Calculations on W_Si at the C-core 30° Shockley partial in the basal plane of SiC (P6₃mc, #186) (4H polytype, Burgers vector 1/3⟨1-100⟩, line along ⟨11-20⟩, glide plane (0001), core structure: glide set, with its core atoms paired along the line, one defect per 12.3 Å of line) with HSE06 on r2SCAN geometries (remark: the same calculation in r2SCAN missed its lab check in Si) yield a binding energy to the dislocation (positive if they attract, Fermi level 0.46 eV above the valence band) of 0.67 eV and a binding energy to the dislocation (positive if they attract, Fermi level 2.39 eV above the valence band) of 1.83 eV.